Computed values

Crystal, Space group, System, Theory, Remark, Result
In3 S4, #141, "Al_In center (4-fold site), 1/12 substitution", DFT (PBEsol), -, electronic density of states near the Fermi level (within about 0.4 eV) 0.253 states/eV per atom
IrSn2, Fm-3m, "Sc substituting for Ir, 1 in 8", DFT-LDA, -, electronic density of states near the Fermi level (within about 0.4 eV) 0.492 states/eV per atom
Cu1 Nb1 Pt1, #187, "neutral V_Nb center, 36-atom supercell", HSE12s, -, electronic density of states near the Fermi level (within about 0.4 eV) 0.540 states/eV per atom
ZnGa5O8, I-4m2, "neutral Zn-on-Ga antisite (4-fold site), 28-atom cell", DFT (PBEsol), -, electronic density of states near the Fermi level (within about 0.4 eV) 0.044 states/eV per atom
Ba1 Na1 Nb2 O6, #123, -, MS-B86bl, -, electronic density of states near the Fermi level (within about 0.4 eV) 0.179 states/eV per atom
Cu7 Pd5, #12, "Pt_Pd center (next to 10 Cu and 2 Pd), 10% Pt doping", r²SCAN+D3(BJ), -, electronic density of states near the Fermi level (within about 0.4 eV) 0.471 states/eV per atom
Pd1 Si2 Ti2, #12, -, HSE06 hybrid DFT, -, electronic density of states near the Fermi level (within about 0.4 eV) 0.403 states/eV per atom
As3 B5 In1 P3, #8, "Te_As center (next to 3 B and 1 In), 1/9 substitution", r²SCAN+SOC, -, electronic density of states near the Fermi level (within about 0.4 eV) 0.173 states/eV per atom
Mo1 Si1 V2, #40, "neutral v_Si center, 32-atom supercell", r²SCAN+SOC, -, electronic density of states near the Fermi level (within about 0.4 eV) 0.877 states/eV per atom
WC-type MoN, P-6m2, "Br substituting for N, 12.5% Br", revTPSS, -, electronic density of states near the Fermi level (within about 0.4 eV) 0.453 states/eV per atom
Al2 Ca1 Mg1 Zn2, #164, "neutral V_Mg center, 36-atom supercell", r²SCAN+D3(BJ)-ATM, -, electronic density of states near the Fermi level (within about 0.4 eV) 0.373 states/eV per atom
Ag1 In3 S8 Sn2, #160, -, v2-sregTM, "doubtful: the average over energy may be far from the value at the Fermi level itself, and can even change the other way", electronic density of states near the Fermi level (within about 0.4 eV) 0.090 states/eV per atom
BaNb7O9, P4/mmm, "Na substituting for Nb (site 1 of 3), 1 in 14", r²SCAN+SOC, -, electronic density of states near the Fermi level (within about 0.4 eV) 0.205 states/eV per atom
Hf1 Mg1 Zn2, #225, "Au_Zn center, 1/16 substitution", GAM, -, electronic density of states near the Fermi level (within about 0.4 eV) 0.344 states/eV per atom
CrB-type MnB, -, -, r2SCAN meta-GGA, -, electronic density of states near the Fermi level (within about 0.4 eV) 0.339 states/eV per atom; spin polarization near E_F 3.38 %; highest spin magnetic moment among all atomic sites 2.139 μB
B1 La1 Ni3 Pd1, #191, "neutral Pd_La center (18-fold site), 36-atom supercell", HSE12, -, electronic density of states near the Fermi level (within about 0.4 eV) 0.201 states/eV per atom
Ag1 Zn4, #139, "neutral V_Zn center (next to 12 Zn), 25-atom supercell", HSE06 hybrid DFT, -, electronic density of states near the Fermi level (within about 0.4 eV) 0.227 states/eV per atom
Fe5 Ga7 Sc1, #44, "neutral Fe_Ga center (next to 4 Fe, 9 Ga and 1 Sc), 26-atom supercell", DFT (PBEsol), doubtful: it relaxed to a cell whose proportions differ from the given one's by over 8%, electronic density of states near the Fermi level (within about 0.4 eV) 0.651 states/eV per atom; spin polarization near E_F -18.49 %; net spin magnetisation per cell 18.82 μB; highest spin magnetic moment among all atomic sites 2.491 μB
Al1 As3 In5 N3, #8, -, DFT-LDA, -, electronic density of states near the Fermi level (within about 0.4 eV) 0.069 states/eV per atom
Cr2 N5 Ti1 W2, #156, -, r2SCAN meta-GGA, -, electronic density of states near the Fermi level (within about 0.4 eV) 0.615 states/eV per atom
C2 Si1 Ta1, #8, "Ge_Si center (site 1 of 2), 1/12 substitution", DFT (PBEsol), -, electronic density of states near the Fermi level (within about 0.4 eV) 0.320 states/eV per atom
Ta6NbN7, Amm2, -, r2SCAN meta-GGA, -, electronic density of states near the Fermi level (within about 0.4 eV) 0.045 states/eV per atom
RuPtAgAl, F-43m, -, HLE17, -, electronic density of states near the Fermi level (within about 0.4 eV) 0.775 states/eV per atom
Ag1 Ba8 Rh3, #166, "neutral V_Rh center, 24-atom supercell", HSE06 hybrid DFT, -, electronic density of states near the Fermi level (within about 0.4 eV) 0.579 states/eV per atom
Ge1 Mg3 Pt12, #123, -, SG4, -, electronic density of states near the Fermi level (within about 0.4 eV) 0.693 states/eV per atom
As4 P3 S1 Y8, #166, -, r²SCAN+SOC, -, electronic density of states near the Fermi level (within about 0.4 eV) 0.161 states/eV per atom
C4 Hf1 Nb1 V2, #160, -, DFT (PBEsol), -, electronic density of states near the Fermi level (within about 0.4 eV) 0.407 states/eV per atom
Co1 O2 Pt1, #166, "Au_Co center, 1/7 substitution", WC, -, electronic density of states near the Fermi level (within about 0.4 eV) 0.427 states/eV per atom; net spin magnetisation per cell 0.004 μB; highest spin magnetic moment among all atomic sites 0.002 μB
Ca2 Pd9 Zr1, #123, "neutral V_Pd center (site 2 of 4), 24-atom supercell", DFT (PBEsol), -, electronic density of states near the Fermi level (within about 0.4 eV) 0.625 states/eV per atom
Al6 Co5, #12, "Ga_Al center (12-fold site), 1/18 substitution", HISS, -, electronic density of states near the Fermi level (within about 0.4 eV) 0.229 states/eV per atom
VMo3, Fm-3m, "Nb substituting for V, 1 in 8", DFT (PBEsol), -, electronic density of states near the Fermi level (within about 0.4 eV) 0.552 states/eV per atom
Nb2 Ni1 S4 Se2, -, "Te_S center (next to 3 Nb) in a sheet, 1/12 substitution", HISS, -, electronic density of states near the Fermi level (within about 0.4 eV) 0.111 states/eV per atom